{"formula": "tetragonal CaBeH4", "sg": "I4_1/a", "xc": "DFT-r2SCAN", "ΔHf [eV per atom]": -0.42}
{"formula": "monoclinic SbAs7", "sg": "Pm", "xc": "r²SCAN+rVV10", "ΔHf [eV per atom]": 0.02}
{"formula": "monoclinic Ag2AuPS4", "sg": "C2", "xc": "r²SCAN+rVV10", "ΔHf [eV per atom]": -0.19}
{"formula": "Ca3La2Sb4", "sg": "P63/mcm", "xc": "r²SCAN+rVV10", "ΔHf [eV per atom]": -1.19}
{"formula": "tetragonal RbSn2Br5", "sg": "I4/mcm", "xc": "HSEsol", "ΔHf [eV per atom]": -1.11}
{"formula": "Co5O4(AsO4)2", "sg": "P-1", "xc": "r²SCAN+U", "ΔHf [eV per atom]": -1.24}
{"formula": "chalcopyrite CuAlTe2", "xc": "HSEsol", "ΔHf [eV per atom]": -0.49}
{"formula": "stibivanite (VSb2O5)", "sg": "C2/c", "xc": "r²SCAN+U", "ΔHf [eV per atom]": -1.87}
{"formula": "monoclinic Ca2NiSi2", "sg": "C2/m", "xc": "DFT-r2SCAN", "ΔHf [eV per atom]": -0.55}
{"formula": "orthorhombic ZrTi2N", "sg": "Imma", "xc": "DFT-r2SCAN", "ΔHf [eV per atom]": -1.08}
{"formula": "orthorhombic YSbTe", "sg": "Pnma", "xc": "DFT-r2SCAN", "ΔHf [eV per atom]": -1.25}
{"formula": "cubic CsRb3Cl4", "sg": "Im-3m", "xc": "r²SCAN+rVV10", "ΔHf [eV per atom]": -2.29}